Calculated properties

BEEF-vdW predicts that a neutral lanthanum vacancy defect (VLa) in LaRh3Ga2 in P6/mmm, hexagonal (36-atom cell, from the pure elements) (remark: doubtful: it includes the strain energy of another functional's geometry) has an E_form of 3.8 eV. PET-OMat-S (machine-learned potential) gives a neutral tin-on-palladium antisite (SnPd) in PdAgCu4Sn2 in Pm, monoclinic (32-atom cell, from the pure elements) an E_form of 1.8 eV. LDA gives the (110) face of Y3Ru2Ni in P4/mmm, tetragonal (9.5 Å film) a DOS within ~0.2 eV of EF of 0.882 states/eV per atom. r²SCAN-L gives Nb3WNi4Ge4 in Pm, monoclinic a DOS within ~0.4 eV of EF of 0.568 states/eV per atom. PBEsol gives a neutral boron vacancy defect (VB) in Ru2NiB2 in P4/mbm, tetragonal (40-atom cell, from the pure elements) an E_form of 0.8 eV. PBEsol predicts that the (010) face of Y6As5Bi in C2/m, monoclinic (6.2 Å film) has a work function φ of 3.7 eV. SCAN+rVV10 predicts that Mn substituting for Ru in Mg2RuH4 in Cmcm (1 in 8) has a net spin magnetization integrated over the cell of 1 μB and a highest spin moment of any atom of 0.959 μB. optB88-vdW predicts that the (100) face of Sr2MnO3F in P4/nmm, tetragonal (3.8 Å film) (remark: not the ground state) has an EA of 3.2 eV. HSEsol gives sulfur at the bromine position (SBr) (site 2 of 3) in a sheet of AuAlClBr3 (1 in 18) (remark: doubtful) an EA of 5.9 eV. HISS+SOC predicts that the (110) face of Ba2Se3 in I41md, tetragonal (8.6 Å film) has a VBM depth below vacuum of 5.3 eV. r2SCAN predicts that the (100) face of Ca2Pd2Cu in Immm, orthorhombic (4.2 Å film) has a theoretical band-gap energy of 0.0 eV. HSE06 gives La2Te3 in Fddd an atomic volume of 42 Å³ per atom. PBEsol gives the (001) face of Ga4SiO8 in C2/m, monoclinic (15.1 Å film) a VBM depth below vacuum of 6.7 eV. PBEsol+D3 gives germanium at the aluminum position (GeAl) in SrBi2Al2O7 in R32, rhombohedral (1 in 8) (remark: doubtful) a net spin magnetization integrated over the cell of 0.500 μB and a highest spin moment of any atom of 0.067 μB. HSE06 gives the (110) surface of CdHg2Se2Te in Cmc21 (6.6 Å film) a theoretical lowest direct bandgap of 1.988 eV. SevenNet-l3i5 (machine-learned potential) predicts that phosphorus at the sulfur position (PS) (next to 2 Co, 1 Cr and 1 Mg) in MgCoCrS4 in Imma, orthorhombic (1 in 16) has an energy of substitution of 0.8 eV.